First-principles data

r²SCAN with semicore states gives an In atom (bonded to 6 O at 2.08 to 2.43 Å) in amorphous InGaZnO4 with a low mass density of 5.53 g cm⁻³ (defect-free, quenched sample 3) (remark: such values missed their lab check, which had only other elements; a learned potential made the glass) a ¹¹⁵In NQCC (C_Q) of 307 MHz.